First-principles data

At the LDA level, Ag₃Pd₃Cd₂ (space group Fmmm, #69) (remark: doubtful: it includes the strain energy of another functional's geometry) shows an energy of mixing ΔE_mix (reference states: Ag₃Cd and Pd₃Cd, both in space group Pm-3m) of -84.83 meV/atom.
At the SevenNet-l3i5 (machine-learned potential) level, AgPd₅Cd₂ (space group I4/mmm, #139) (remark: doubtful: the cell and its end members may not have kept one structure) shows an energy of mixing ΔE_mix (reference states: Ag₃Cd and Pd₃Cd, both in space group Pm-3m) of -42.79 meV/atom.